Simulation summary

cubic NiAg$_{7}$ [No. 225] was studied in HSE06, where its ΔH$_{f}$ equals 0.13 eV per atom.